1. bare Au(111) substrate, ordered monolayer of the carboxylic acid C13H10O2 (R-COOH → RCOO* + ½ H2, R = biphenyl-4-yl), packing density 3.43 molecules/nm², 1 per supercell: BEEF-vdW on rev-vdW-DF2 geometries (remark: not checked against measurements; without the herringbone reconstruction) reaction energy per molecule (from the uncoated surface and the gas, negative if favourable) 0.18 eV, work function of the uncoated surface 5.37 eV
2. bare Cu(100) substrate, ordered monolayer of the carboxylic acid C8H8O2 (R-COOH → RCOO* + ½ H2, R = benzyl), packing density 5.26 molecules/nm², 2 per supercell: optB88-vdW on rev-vdW-DF2 geometries (remark: not checked against measurements) reaction energy per molecule (from the uncoated surface and the gas, negative if favourable) -1.42 eV
3. bare Pt(111) substrate, ordered monolayer of the thiol C7H8S (R-SH → RS* + ½ H2, R = benzyl), packing density 5 molecules/nm², 2 per supercell: rev-vdW-DF2 (remark: not checked against measurements) reaction energy per molecule (from the uncoated surface and the gas, negative if favourable) -1.83 eV, reaction energy per area (from the uncoated surface and the gas, negative if favourable) -9.2 eV/nm², work function of the uncoated surface 5.96 eV